{"compound": "gas-phase dissociation HfI(NMe2) → Hf(NMe2) + I", "method": "PBE0-D3(BJ)//ωB97X-D3(BJ)", "remark": "not checked against measurements; includes a large, rough spin-orbit shift", "bond dissociation energy at 0 K [eV]": 3.72}
{"compound": "formation of the F⁺ fragment ion from gaseous SbF4⁺ by neutral loss of SbF3", "method": "ωB97M-V//ωB97X-D3(BJ)", "remark": "not checked against measurements", "dissociation energy at 0 K [eV]": 9.10}